{"compound": "ordered K₀.₅Na₀.₅SnCl₃", "space_group": "R3", "system": "neutral K on the Sn site (6-fold site), supercell of 30 atoms", "method": "HSE06", "remark": "doubtful", "net spin moment of the cell [μB]": 0.500, "largest spin moment on one atom [μB]": 0.179}